Calculated properties

r2SCAN0 gives Ba8LaZr7O24 (Pm-3m) a site magnetic moment (max.) of 0.16 Bohr magnetons and a magnetisation μ0M of 0.02 T. r2SCAN meta-GGA gives SrSeO3 (Pnma) a magnetization M of 0.0 Bohr magnetons per atom. r2SCAN meta-GGA predicts that Pd4AuCd3 (Pmmm) has a theoretical density of 11.93 g/cm3, a ΔE vs. competing phases of -5 meV/atom, an energy of cohesion of 3.29 eV per atom and a N(EF) of 0.24 per eV per atom. r2SCAN+D4 predicts that a (010) slab of HoTe3 (Cmcm) has a WF of 4.9 eV.